[r2SCAN] TaSi3C4 (P3m1), N substituting for C (site 2 of 8), 4.17% N (remark: doubtful: the average over energy may be far from the value at the Fermi level itself, and can even change the other way): DOS near EF (about ±0.4 eV) = 0.134 states/eV per atom
[r2SCAN] Cu3Al (P21/m, no. 11): DOS near EF (about ±0.4 eV) = 0.262 states/eV per atom
[PBE] Li2TaNbO6 (Amm2), (010) surface, 10.0 Å film: IP = 7.5 eV
[revPBE] In2O3 (P21/m) (remark: doubtful: it includes the strain energy of another functional's geometry): E_f = -1.3 eV/atom; vs experimental value: In2O3 (Ia-3): formation enthalpy -221.5 kcal/mol (298 K)
[PBE] MnNiP (P-62m, no. 189), neutral Mn monovacancy, cell size N_atoms = 27: DOS near EF (about ±0.4 eV) = 0.611 states/eV per atom, spin polarization near the Fermi level = -34.95 %, M_tot per cell = 18.87 μ_B, maximum local spin moment = 2.492 μ_B
[PET-MAD-S 1.6 (machine-learned potential)] Ti2CuAl (P4/mmm, no. 123): E_f = -0.2 eV/atom
[PBE+D3] Sn2S3Se (P3m1), I substituting for S (site 2 of 6), 16.7% I: calculated energy separation between the highest filled and lowest empty states = 0.000 eV
[EAM (force field)] TiW4 (R-3m, no. 166) (remark: without LO-TO splitting): highest phonon wavenumber at q = 0 (without LO–TO splitting) = 303 cm-1
[PBE] LaBiS3 (P3m1), (11-20) surface, 4.6 Å film: γ_surf = 0.3 J/m²
[PBEsol] InGaAlN3 (P3m1), (11-20) surface, 8.1 Å film: ⟨dNN⟩ = 1.911 Å, slab thickness d between the centres of the outermost atoms = 7.068 Å, shortest interatomic distance = 1.808 Å
[PET-OMat-S (machine-learned potential)] WSiC2 (11-20) (P3m1, no. 156), 4.6 Å thick: γ_surf = 1.9 J/m²
[PBE] AlGa2N3 (Imm2), (100) surface, 9.5 Å film (remark: doubtful: it includes the strain energy of another functional's geometry): γ_surf = 2.0 J/m²